First-principles data

* cubic TiNi₂O₄ in No. 227: r²SCAN+U mean atoms-in-molecules (AIM) charge on Ni 1.35 e, mean atoms-in-molecules (AIM) charge on Ti 2.27 e, mean atoms-in-molecules (AIM) charge on O -1.25 e
* orthorhombic Fe₃OF₅ in No. 31: r²SCAN+U largest sphere-integrated spin magnetic moment 3.93 Bohr magnetons, avg. spin splitting (VBM − 1 eV to VBM) 0.000 eV, splitting between spin-up and spin-down bands averaged over the bottom 1 eV of empty states 0.00 eV, E(best non-AM order) − E(best AM order) 3.4 meV per magnetic atom